First-principles data

SnSiO4 (I-4, #82), at 5 GPa by DFT (r2SCAN) => change in volume -22.99 %